Simulation summary

We ran DFT (PBE) on LuPd3 in Pm-3m and found that its magnetic moment per atom is 0.0 μB per atom.
We ran DFT (PBE) on LiB₂F₇ in P2₁, no. 4 and found that its ΔE_f is -2.9 eV/atom.
When Bi₆Mn₅Lu in R3̄, no. 148 is calculated with DFT (r2SCAN), the density is 9.19 g/cm³, the cohesive energy (E_coh) is 2.98 eV/atom and the density of states at the Fermi energy is 0.334 per eV per atom.
We ran r²SCAN+U+rVV10 on FeLiPO₄ in Cmcm, no. 63 and found that its calculated E_gap is 3.5 eV.
When YLi₅NaSb₃ in P6₃mc, no. 186 is calculated with hybrid DFT (HSE06), the calculated minimum direct energy gap is 1.37 eV, the calculated band gap in the presence of spin-orbit coupling is 0.53 eV, the density is 3.88 g/cm³ and the formation energy ΔE_cp relative to the most competing phases is 55 meV/atom.
When MnYAs₂ in P2₁/m, no. 11 is calculated with DFT (r2SCAN), the atomic volume is 20 A^3/atom.
When FeCrB₂O₆ in P2₁/c, no. 14 is calculated with r²SCAN+U, the weak ferromagnetic magnetization μ_0M is 12.6 mT.
When ilmenite NiTiO3 in R-3 is calculated with r²SCAN+U, the density is 5.07 g/cm³ and the formation energy ΔE_cp relative to the most competing phases is -7 meV/atom. As measured, NiTiO3 (R-3) has a density of 5.08 g/cm³.